Calculated properties

MoNbV2 in F-43m, #216 | PBEsol | density of states within about 0.2 eV of the Fermi level 1.311 states/eV per atom | mean Fermi velocity 4.323 10⁵ m/s | shear modulus (Hill average) 38.13 GPa | Young's modulus (Hill average) 107.8 GPa | elastic constant C11 311.4 GPa | elastic constant C12 157.7 GPa
Si2YZn2 in C2/m, #12 | LDA | density of states within about 0.2 eV of the Fermi level 0.327 states/eV per atom | Drude plasma energy (mean over directions) 5.869 eV | resistivity times mean free path, ρλ (mean over directions) 12.46 10⁻¹⁶ Ω m²
CGeSi in P3m1, #156, 6 GPa | HSE06 | density of states within about 0.2 eV of the Fermi level 0.149 states/eV per atom
BaLa2Se3 in P-3m1 | LDA | density of states within about 0.2 eV of the Fermi level 0.454 states/eV per atom
AlSc3Si2 in Immm, #71, strained +2.25% in shear between [100] and [010] | HSE06 | density of states within about 0.2 eV of the Fermi level 0.448 states/eV per atom | energy relative to the unstrained cell 3.152 meV/atom | shear stress 2.401 GPa
NbSi4Ta2W in Pmm2, #25 | r2SCAN | density of states within about 0.2 eV of the Fermi level 0.434 states/eV per atom
GeNi5Si in P4/mmm, #123 | BLYP | density of states within about 0.2 eV of the Fermi level 0.282 states/eV per atom
A15 AlMo3 in Pm-3n, #223 | r2SCAN | density of states within about 0.2 eV of the Fermi level 0.439 states/eV per atom